Q: What does r2SCAN+rVV10 give for the band of the bend of CH bonded to C and Si (the higher in wavenumber of 2 such; one mode per cell) at the reacting site after the step C2H2(g) → C2H2* (at the two atoms of one dimer (bare Si and bare Si)) on Si(001)-(2×1) slab with the remaining surface sites passivated by hydrogen (lateral cell size 2.4 nm²) (remark: the product may have lower forms)?
A: The harmonic wavenumber is 1253 cm-1 and the harmonic wavenumber with D in place of H is 1035 cm-1.

Q: What does RPBE at r2SCAN's lattice give for a vacancy of Sb next to interstitial H in zinc-blende GaSb [F-43m] (charge 0, Cs symmetry, local vibrational mode: the 2nd highest of 3, a bend or wag of H across its bond to Ga)?
A: The harmonic wavenumber (64-site cell, one k-point) is 456 cm-1.

Q: What does DFT (r2SCAN) give for the B_Ga–Nᵢ complex in wurtzite gallium nitride [P6₃mc, No. 186] (charge -1, Cs symmetry, local vibrational mode: the 9th highest of 10, in a phonon gap) (remark: its lab check passed, but had no case like this)?
A: The harmonic wavenumber is 417 cm-1, the harmonic wavenumber (¹⁰B in place of ¹¹B at the defect's B) is 418 cm-1, the harmonic wavenumber (¹⁵N in place of ¹⁴N at the defect's N) is 417 cm-1 and the harmonic wavenumber (¹⁵N in place of ¹⁴N at an N 1.65 Å from the defect's B) is 411 cm-1.

Task: estimate the rev-vdW-DF2 result for the band of the symmetric W-O stretch of O bonded to Ga and W (mixed with the Ga-O stretch of O bonded to Ga and W; one mode per cell) at the reacting site after the step O-H* + O-WF5* → (O)2WF4* + HF (earlier: WF6 binds at O-H and loses F as HF) on a-InGaZnO₄ terminated by OH at an areal density of 6.9 nm⁻² (lateral cell size 1.2 nm²) (remark: such values missed their lab check in r2SCAN+rVV10; one small patch, and a learned potential made the glass; the product may have lower forms).
Answer: harmonic wavenumber 873 cm-1

Task: estimate the rev-vdW-DF2 result for the band of the Al-C stretch of CH3 bonded to Al (mixed with the rock of CH3 bonded to Al; one mode per cell) at the reacting site before the step Cl* + AlMe2* → AlMe2Cl (earlier: AlMe2Cl monomer dissociates at its bond to Cl) on Rh(111) with no preadsorbed species (lateral cell size 1.0 nm²) (remark: such values missed their lab check in r2SCAN+rVV10).
Answer: harmonic wavenumber 668 cm-1

Q: What does HSE06 at r2SCAN's lattice give for N on O's site next to Ta on Hf's site in HfO2 [Pca21] (charge +2, at a 3-fold site of O, C1 symmetry, local vibrational mode: the only one) (remark: its lab check passed, but had no case like this; may lie within the host's longitudinal optical band)?
A: The harmonic wavenumber is 866 cm-1.

Task: estimate the r2SCAN+rVV10 result for the band of the symmetric stretch of H bonded to Ru and Si (mixed with the antisymmetric stretch of H bonded to Ru and Si; 2 modes per cell) at the reacting site before the step Cl* + SiH3* → SiH3Cl (earlier: SiH3Cl dissociates at its bond to Cl) on Ru(0001) with no preadsorbed species (lateral cell size 1.0 nm²) (remark: such values missed their lab check in r2SCAN+rVV10).
Answer: harmonic wavenumber (intensity-weighted mean) 1778 cm-1 and harmonic wavenumber with D in place of H 1263 cm-1

Task: estimate the DFT-PBEsol result for the band of the Si-O stretch of OH bonded to Si (mixed with the bend of OH bonded to Si; motion of the slab's own bonds; the higher in wavenumber of 2 such; one mode per cell) at the reacting site before the step O-SiMe3* + SiH2(NEt2)2 → O-SiH2(NEt2)* + SiMe3(NEt2) (earlier: SiMe3(NMe2) binds at O-H and loses NMe2 as HNMe2) on α-cristobalite SiO2(101) with 4.9 single silanols per nm² (1.6 nm² cell) (remark: such values missed their lab check in r2SCAN+rVV10).
Answer: harmonic wavenumber 928 cm-1

Task: estimate the DFT-PBEsol result for the band of the in-plane vibration of H bonded to three Ir (the lower in wavenumber of 2 such; one mode per cell) at the reacting site before the step NMe2* + H* → HNMe2 (earlier: HNMe2 dissociates at a bond to H) on Ir(111) with no preadsorbed species (lateral cell size 1.0 nm²) (remark: such values missed their lab check in r2SCAN+rVV10).
Answer: harmonic wavenumber 619 cm-1

Q: What does PBEsol at r2SCAN's lattice give for the Cd_In–N_P complex in zinc-blende indium phosphide [F-43m, No. 216] (charge -1, C3v symmetry, local vibrational mode: the highest of 2, 2-fold degenerate)?
A: The harmonic wavenumber (64-site cell, one k-point) is 471 cm-1.

Task: estimate the DFT-PBEsol result for the band of the skeletal bend at N bonded to two Ag and two C (mixed with the rock of CH3 bonded to N; one mode per cell) at the reacting site after the step SiMe3(NMe2) → SiMe3* + NMe2* on Ag(111) with no preadsorbed species (lateral cell size 1.2 nm²) (remark: such values missed their lab check in r2SCAN+rVV10; the product may have lower forms).
Answer: harmonic wavenumber 457 cm-1

Task: estimate the r2SCAN+rVV10 result for the band of the O-H stretch of hydrogen-bonded OH bonded to two Al and Ru (the higher in wavenumber of 2 such; one mode per cell) at the reacting site after the step O-H* + RuCp2 → O-Ru(C5H5)* + CpH on hydroxylated α-Al₂O₃(0001) surface with 15.3 bridging OH groups per nm² (lateral cell size 1.4 nm²) (remark: such values missed their lab check in r2SCAN+rVV10; the product may have lower forms).
Answer: harmonic wavenumber 3644 cm-1 and harmonic wavenumber with D in place of H 2653 cm-1

Q: What does DFT (r2SCAN) give for the Mg_Al–Hᵢ complex in w-aluminum nitride (charge 0, Cs symmetry, local vibrational mode: the 2nd highest of 3, a bend or wag of H across its bond to N)?
A: The harmonic wavenumber is 1006 cm-1.

Task: estimate the DFT-PBEsol result for the band of the umbrella of SiH3 bonded to Ge (one mode per cell) at the reacting site after the step SiH4(g) → SiH3* + H* (at the two atoms of one dimer (bare Ge and bare Ge)) on Ge(001)-(2×1) slab with the remaining surface sites passivated by chlorine (lateral cell size 2.6 nm²) (remark: the product may have lower forms).
Answer: harmonic wavenumber 780 cm-1

Q: What does PBEsol at r2SCAN's lattice give for B on C's site next to B on Si's site in 3C-SiC [F-43m] (3C polytype, charge +1, C3v symmetry, local vibrational mode: the highest of 2, degenerate, in a phonon gap) (remark: its lab check passed, but had no case like this; may depend on the cell's size and k-points)?
A: The harmonic wavenumber is 676 cm-1.

Q: What does rev-vdW-DF2 give for the band of the rock of CH3 bonded to In and Mo (mixed with the Mo-C stretch of CH3 bonded to In and Mo; the lower in wavenumber of 2 such; one mode per cell) at the reacting site after the step InMe3 → InMe2* + Me* on bare Mo(110) (1.1 nm² cell) (remark: such values missed their lab check in r2SCAN+rVV10; the product may have lower forms)?
A: The harmonic wavenumber is 467 cm-1.

Q: What does DFT (r2SCAN) give for the Zr_Y–Oᵢ complex in cubic yttrium oxide (charge -1, C1 symmetry, local vibrational mode: the 2nd highest of 3) (remark: its lab check passed, but had no case like this; may lie within the host's longitudinal optical band)?
A: The harmonic wavenumber is 635 cm-1, the harmonic wavenumber (¹⁸O in place of ¹⁶O at the defect's O) is 631 cm-1 and the harmonic wavenumber (¹⁸O in place of ¹⁶O at an O 2.50 Å from the defect's O) is 631 cm-1.

Q: What does DFT-PBEsol give for the band of the N-H stretch of weakly hydrogen-bonded NH bonded to Hf and Si (one mode per cell) at the reacting site after the step N-Hf(NH2)(NEtMe)2* + NH3 → N-Hf(NH2)2(NEtMe)* + HNEtMe (earlier: Hf(NEtMe)4 binds at N-H and loses NEtMe as HNEtMe, then NH3 replaces the grafted group's NEtMe with NH2, releasing HNEtMe) on NH₂/NH-terminated β-Si₃N₄(0001) (6.0 NH₂ nm⁻², 6.0 NH nm⁻²) (lateral cell size 1.5 nm²) (remark: such values missed their lab check in r2SCAN+rVV10; the product may have lower forms)?
A: The harmonic wavenumber is 3425 cm-1.

Task: estimate the HSE06 at r2SCAN's lattice result for the Si_Hf–Si_Hf complex in zircon-type hafnium silicate (charge +2, C1 symmetry, local vibrational mode: the 2nd highest of 4 found about its light atoms, in a phonon gap) (remark: its lab check passed, but had no case like this; further local modes may be missing).
Answer: harmonic wavenumber 755 cm-1

Q: What does DFT (r2SCAN) give for the Si_Hf–V_Hf complex in HfZrO₄ (HZO) [Pc, No. 7] (polar orthorhombic phase, Hf and Zr in alternate (001) planes, charge -4, C1 symmetry, local vibrational mode: the 3rd highest of 3, mainly a stretch of O-Si) (remark: its lab check passed, but had no case like this; may lie within the host's longitudinal optical band)?
A: The harmonic wavenumber is 828 cm-1, the harmonic wavenumber (³⁰Si in place of ²⁸Si at the defect's Si) is 825 cm-1 and the harmonic wavenumber (¹⁸O in place of ¹⁶O at an O 1.66 Å from the defect's Si) is 804 cm-1.

Q: What does PBEsol at r2SCAN's lattice give for the C_As–Te_As complex in CuAu-I ordered GaInAs₂ [P-4m2, No. 115] (In and Ga in alternate (001) planes (the real alloy is mostly random), charge 0, Cs symmetry, local vibrational mode: the 2nd highest of 3, mainly a stretch of Ga-C)?
A: The harmonic wavenumber (64-site cell, one k-point) is 542 cm-1.

Task: estimate the rev-vdW-DF2 result for the band of the rock of SiH3 bonded to Si (2 modes per cell) at the reacting site after the step Si2H6(g) → Si2H5* + H* (at the two atoms of one dimer (bare Si and bare Si)) on clean Si₀.₅Ge₀.₅(001)-2×1 (lateral cell size 2.5 nm²) (remark: the product may have lower forms).
Answer: harmonic wavenumber (intensity-weighted mean) 494 cm-1

Q: What does r2SCAN+rVV10 give for the band of the skeletal bend at CH bonded to two C (mixed with the bend of CH bonded to two C; the higher in wavenumber of 2 such; one mode per cell) at the reacting site after the step RuCp2 → Ru(C5H5)* + C5H5* on Al(111) with no preadsorbed species (lateral cell size 1.1 nm²) (remark: such values missed their lab check in r2SCAN+rVV10; the product may have lower forms)?
A: The harmonic wavenumber is 838 cm-1.

Q: What does RPBE at r2SCAN's lattice give for the Ge_C–Cᵢ complex in cubic diamond (carbon) (charge -2, Cs symmetry, local vibrational mode: the 2nd highest of 5 found about its light atoms) (remark: the defect has a further local mode, which wasn't calculated)?
A: The harmonic wavenumber is 1631 cm-1.